Q: What does r2SCAN+D3(BJ) give for C$_{12}$H$_{12}$N$_{2}$Te$_{2}$ in P$\bar{1}$, #2?
A: The a-axis lattice constant is 6.691 angstrom, the b lattice parameter is 7.504 angstrom, the cell length c is 7.664 angstrom, the density is 2.316 g/cc, the ⟨d$_{NN}$⟩ is 1.218 angstrom and the min. N–1NN distance is 1.334 angstrom.